According to DFT-PBE, the (010) surface of ZnAs [Pbca] (11.0 Å film) has a surface energy of 0.46 J/m2. According to DFT (LDA), the (111) K2PtCl6-type Rb2TiCl6 surface (22.8 Å film) (remark: doubtful: it includes the strain energy of another functional's geometry) has a surface energy of 0.15 J/m2.